Calculated properties

monoclinic ZrO$_2$, pair made of a scandium substitutional on zirconium and a tantalum substitutional on zirconium (Sc$_{\mathrm{Zr}}$–Ta$_{\mathrm{Zr}}$), charge -1, spin 1/2, about C1 symmetry, nucleus: Zr with 7 O at 2.06 to 2.26 Å, 3.47 Å from the atom with the most spin / HSE06 (remark: hardly checked against measurements for such a metal; the isotropic part is numerically unsure by about 3 MHz; the isotropic part lacks core polarization) / isotropic ⁹¹Zr hyperfine coupling a -5.52 MHz